{"compound": "TiZr4Sc2", "space_group": "#160", "method": "DFT (r2SCAN)", "heat of formation [eV/atom]": 0.06}
{"compound": "Pt6AlSn", "space_group": "P4/mmm", "method": "DFT (r2SCAN)", "DOS(EF) (with SOC) [per eV per atom]": 0.42}